Computed values

With r²SCAN+rVV10, we obtain for AlMe2(OiPr) adsorbed on hydroxylated monoclinic HfO2(-111), with 2.3 terminal OH and 2.3 bridging OH per nm² (coverage 0.76 per nm², intact) a shortest C_ads–Hf_surf bond distance of 2.55 angstrom, a shortest H_ads–Hf_surf bond distance of 2.29 angstrom, a shortest O_ads–Hf_surf bond distance of 2.15 angstrom, a shortest Al_ads–O_surf bond distance of 1.88 angstrom, a largest change in Al-O bond length on adsorption of 0.182 angstrom and a largest change in Al-C bond length on adsorption of 0.130 angstrom.